Calculated properties

At the r2SCAN level, an O atom (bonded to 2 In and 2 Zn; 3.89 Å from the defect) at interstitial H (charge +1; as a hydroxyl; nearest metals In at 2.6 Å, Zn at 2.6 Å, Ga at 2.7 Å, In at 2.8 Å and Zn at 2.8 Å) in underdense amorphous InGaZnO4 of density 5.24 g/cm³ (remark: not checked against measurements; a learned potential made the glass; without the cell's charged background, about 0.2 eV higher per unit of positive charge; with the core hole its sign may differ) shows a ΔEB(O 1s, initial state) with respect to the pristine-film O average of -0.08 eV and an initial-state ΔBE(O 1s) vs. the same atom without the defect of 0.21 eV. According to r2SCAN, an O atom (bonded to 3 Zn; 3.16 Å from the defect) at interstitial H (charge -1; as H on metal; nearest metals Zn at 1.6 Å, Zn at 1.7 Å, Zn at 2.4 Å, Zn at 2.8 Å and Ga at 3.5 Å) in amorphous gallium-zinc oxide (2:1 Ga:Zn) (remark: not checked against measurements; a learned potential made the glass; usually not the lowest form at this charge; includes a lasting rearrangement of the glass; without the cell's charged background, about 0.2 eV higher per unit of positive charge; with the core hole its sign may differ) has a ΔEB(O 1s, initial state) with respect to the pristine-film O average of -1.04 eV and an initial-state ΔBE(O 1s) vs. the same atom without the defect of 0.20 eV. According to r2SCAN, an O atom (bonded to 3 In; 2.96 Å from the defect) at an O vacancy holding one H (charge +1; as H on metal; the missing O was bonded to 4 In; nearest metals In at 2.2 Å, In at 2.2 Å, In at 2.4 Å, In at 2.6 Å and In at 3.6 Å) in amorphous In2O3 (remark: not checked against measurements; a learned potential made the glass; includes a lasting rearrangement of the glass; without the cell's charged background, about 0.2 eV higher per unit of positive charge; with the core hole its sign may differ) has a ΔEB(O 1s, initial state) with respect to the pristine-film O average of -0.15 eV and an initial-state ΔBE(O 1s) vs. the same atom without the defect of -0.12 eV. According to r2SCAN, an O atom (bonded to 2 In, 1 Ga and 1 Zn; 3.50 Å from the defect) at an O vacancy holding two H (charge +2; as one H on metal and a hydroxyl; the missing O was bonded to 1 In, 1 Ga and 1 Zn; nearest metals Ga at 1.8 Å, Zn at 2.1 Å, In at 2.1 Å, Ga at 3.0 Å and Zn at 3.6 Å) in amorphous In-Ga-Zn oxide (In:Ga:Zn = 2:1:1) (remark: not checked against measurements; a learned potential made the glass; includes a lasting rearrangement of the glass; without the cell's charged background, about 0.2 eV higher per unit of positive charge; with the core hole its sign may differ) has a ΔEB(O 1s, initial state) with respect to the pristine-film O average of 0.12 eV and an initial-state ΔBE(O 1s) vs. the same atom without the defect of 0.21 eV. According to r2SCAN, an O atom (bonded to 1 In and 2 Zn; to 2 In and 2 Zn without the defect; 2.96 Å from the defect) at an O vacancy (charge +2; the missing O was bonded to 1 In, 1 Ga and 1 Zn; nearest metals Zn at 2.4 Å, Ga at 2.7 Å, In at 2.8 Å, Zn at 3.2 Å and Zn at 3.3 Å) in amorphous oxide with a metal composition of In:Ga:Zn = 5:1:6 (remark: not checked against measurements; a learned potential made the glass; without the cell's charged background, about 0.2 eV higher per unit of positive charge; with the core hole its sign may differ) has a ΔEB(O 1s, initial state) with respect to the pristine-film O average of 0.05 eV and an initial-state ΔBE(O 1s) vs. the same atom without the defect of -0.12 eV. At the r2SCAN level, an O atom (bonded to 1 In, 2 Ga and 1 Zn; 1.85 Å from the defect) at interstitial H (charge -1; as a hydroxyl; nearest metals Zn at 2.3 Å, Ga at 2.5 Å, In at 2.7 Å, In at 2.7 Å and In at 2.7 Å) in amorphous oxide with a metal composition of In:Ga:Zn = 3:2:1 (remark: not checked against measurements; a learned potential made the glass; it may ionize in a larger cell; metals trap two of the electrons, and in HSE06 such forms are almost never as stable as charge +1; includes a lasting rearrangement of the glass; without the cell's charged background, about 0.2 eV higher per unit of positive charge; with the core hole its sign may differ) shows a ΔEB(O 1s, initial state) with respect to the pristine-film O average of 0.08 eV and an initial-state ΔBE(O 1s) vs. the same atom without the defect of -0.06 eV. According to r2SCAN, an O atom (bonded to 1 In, 1 Ga and 2 Zn; to 1 In and 3 Zn without the defect; 2.70 Å from the defect) at an O vacancy (charge +2; the missing O was bonded to 1 In, 1 Ga and 2 Zn; nearest metals Ga at 2.0 Å, Zn at 2.1 Å, Zn at 2.6 Å, In at 2.7 Å and Zn at 3.2 Å) in amorphous oxide with a metal composition of In:Ga:Zn = 1:1:4 (remark: not checked against measurements; a learned potential made the glass; includes a lasting rearrangement of the glass; without the cell's charged background, about 0.2 eV higher per unit of positive charge; with the core hole its sign may differ) has a ΔEB(O 1s, initial state) with respect to the pristine-film O average of 0.70 eV and an initial-state ΔBE(O 1s) vs. the same atom without the defect of 0.74 eV. According to r2SCAN, an O atom (bonded to 3 In; 3.38 Å from the defect) at an O vacancy (charge 0; the missing O was bonded to 2 In and 1 Ga; nearest metals In at 2.2 Å, In at 2.3 Å, Ga at 2.9 Å, In at 3.0 Å and Zn at 3.4 Å) in amorphous oxide with a metal composition of In:Ga:Zn = 2:3:1 (remark: not checked against measurements; a learned potential made the glass; it may ionize in a larger cell; with the core hole its sign may differ) has a ΔEB(O 1s, initial state) with respect to the pristine-film O average of -0.15 eV and an initial-state ΔBE(O 1s) vs. the same atom without the defect of -0.07 eV. At the r2SCAN level, an O atom (bonded to 2 In and 2 Zn; 3.85 Å from the defect) at an O vacancy holding two H (charge 0; as two H on metals; the missing O was bonded to 1 In and 3 Zn; nearest metals Zn at 1.8 Å, In at 2.1 Å, Zn at 2.1 Å, Zn at 2.6 Å and Zn at 3.5 Å) in amorphous In-Ga-Zn oxide (In:Ga:Zn = 1:1:2) (remark: not checked against measurements; a learned potential made the glass; with the core hole its sign may differ) shows a ΔEB(O 1s, initial state) with respect to the pristine-film O average of -0.20 eV and an initial-state ΔBE(O 1s) vs. the same atom without the defect of -0.02 eV.